Simulation summary

DFT (r2SCAN) predicts that N on C's site next to interstitial H in 4H-SiC (P63mc) (4H polytype, charge 0, Cs symmetry, local vibrational mode: the 4th highest of 4, in a phonon gap) (remark: its lab check passed, but had no case like this) has a change in harmonic vibrational frequency on ¹⁵N labelling of the ¹⁴N atom of the defect of -15.6 cm-1. DFT (r2SCAN) predicts that C on Si's site next to interstitial Na in alpha-quartz SiO2 (P3221) (charge +1, C1 symmetry, local vibrational mode: the highest of 5, in a phonon gap) (remark: its lab check passed, but had no case like this) has a ¹²C→¹³C isotope shift of the harmonic frequency for the defect's C atom of -5.4 cm-1 and a ¹⁶O → ¹⁸O isotope shift of the harmonic frequency for a nearby O atom of -12.2 cm-1. DFT (r2SCAN) predicts that a nearest-neighbor Hᵢ–Ta_Hf pair in HfZrO₄ (No. 7) (polar orthorhombic phase, Hf and Zr in alternate (001) planes, charge 0, C1 symmetry, local vibrational mode: the 3rd highest of 3) has a Δω_harm (H→D at the defect) of -315.7 cm-1 and a H/D wavenumber ratio in the harmonic approximation on deuteration of the defect of 1.359. DFT (r2SCAN) predicts that N on O's site next to interstitial H in HfO2 (Pca21) (charge -2, at a 4-fold site of O, C1 symmetry, local vibrational mode: the highest of 3) has a Δω_harm (H→D at the defect) of -442.7 cm-1 and a H/D wavenumber ratio in the harmonic approximation on deuteration of the defect of 1.399. DFT (r2SCAN) gives a nearest-neighbor Coᵢ–C_Si pair in diamond cubic Si (No. 227) (charge 0, C2v symmetry, local vibrational mode: the highest of 3 found about its light atoms) (remark: further local modes may be missing) a ¹²C→¹³C isotope shift of the harmonic frequency for the defect's C atom of -20.2 cm-1 and a ²⁸Si→³⁰Si isotope shift of the harmonic frequency for one Si atom 1.98 Å from the defect's C of -1.8 cm-1. DFT (r2SCAN) gives a nearest-neighbor Hᵢ–Hf_Zr pair in baddeleyite (ZrO₂) (charge -1, C1 symmetry, local vibrational mode: the highest of 3) a Δω_harm (H→D at the defect) of -407.1 cm-1 and a H/D wavenumber ratio in the harmonic approximation on deuteration of the defect of 1.393. DFT (r2SCAN) predicts that a nearest-neighbor Li_Ga–Ge_Ga pair in wurtzite GaN (No. 186) (charge -1, Cs symmetry, local vibrational mode: the 5th highest of 8, mainly a stretch of N-Li, in a phonon gap) (remark: its lab check passed, but had no case like this) has an isotope shift Δω of the harmonic mode frequency for the ⁶Li defect relative to the ⁷Li defect of 11.5 cm-1 and a harmonic wavenumber shift Δν for ¹⁵N-for-¹⁴N substitution at one nitrogen atom 2.08 Å from the defect's lithium of -7.4 cm-1. DFT (r2SCAN) predicts that B on Mg's site next to a vacancy of O in MgO (Fm-3m) (charge +3, Cs symmetry, local vibrational mode: the 2nd highest of 4) (remark: its lab check passed, but had no case like this) has a Δω_harm (¹¹B→¹⁰B at defect B) of 41.1 cm-1. DFT (r2SCAN) gives a Hᵢ center in alpha-Al₂O₃ (No. 167) (charge +1, C1 symmetry, local vibrational mode: the highest of 3, mainly a stretch of O-H) (remark: rough, as the stretch pulls hard on its neighbours) a Δω_harm (H→D at the defect) of -850.2 cm-1, a H/D wavenumber ratio in the harmonic approximation on deuteration of the defect of 1.373 and a Δω_harm (¹⁶O → ¹⁸O at an O site 1.00 Å from the defect H) of -10.1 cm-1. DFT (r2SCAN) predicts that a nearest-neighbor Hᵢ–N_Ge pair in alpha-Ge (at the measured lattice, charge 0, C3v symmetry, local vibrational mode: the 2nd highest of 4, a bend or wag of H across its bond to N, 2-fold degenerate) has a Δω_harm (H→D at the defect) of -301.4 cm-1, a H/D wavenumber ratio in the harmonic approximation on deuteration of the defect of 1.387 and a change in harmonic vibrational frequency on ¹⁵N labelling of the ¹⁴N atom of the defect of -1.1 cm-1. DFT (r2SCAN) predicts that interstitial N in beta-Si3N4 (P63/m) (charge +1, C1 symmetry, local vibrational mode: the 2nd highest of 2, mainly a stretch of Si-N, in a phonon gap) (remark: its lab check passed, but had no case like this; the structure may be metastable in r2SCAN; may lie within the host's longitudinal optical band) has a change in harmonic vibrational frequency on ¹⁵N labelling of the ¹⁴N atom of the defect of -12.3 cm-1. DFT (r2SCAN) predicts that a nearest-neighbor Hᵢ–Ca_Ga pair in beta-Ga₂O₃ (charge 0, at a 6-fold site of Ga, C1 symmetry, local vibrational mode: the 3rd highest of 3, a bend or wag of H across its bond to O) has a Δω_harm (¹⁶O → ¹⁸O at an O site 1.00 Å from the defect H) of -2.6 cm-1. DFT (r2SCAN) predicts that Al on In's site next to C on O's site in bixbyite In2O3 (Ia-3) (charge +2, C1 symmetry, local vibrational mode: the 7th highest of 7, in a phonon gap) (remark: its lab check passed, but had no case like this; the structure may be metastable in r2SCAN) has a ¹²C→¹³C isotope shift of the harmonic frequency for the defect's C atom of -0.4 cm-1. DFT (r2SCAN) gives a nearest-neighbor Va_O–N_O pair in Si₂N₂O (No. 36) (charge +1, Cs symmetry, local vibrational mode: the 2nd highest of 2, in a phonon gap) (remark: its lab check passed, but had no case like this; the structure may be metastable in r2SCAN; may lie within the host's longitudinal optical band) a change in harmonic vibrational frequency on ¹⁵N labelling of the ¹⁴N atom of the defect of -3.0 cm-1. DFT (r2SCAN) gives a nearest-neighbor Si_In–P_In pair in zincblende InP (No. 216) (charge +1, Cs symmetry, local vibrational mode: the 8th highest of 10 found about its light atoms, in a phonon gap) (remark: its lab check passed, but had no case like this; the defect has a further local mode, which wasn't calculated; further local modes may be missing) an isotopic shift Δν in the harmonic approximation (³⁰Si relative to ²⁸Si at the Si atom of the defect) of -2.0 cm-1.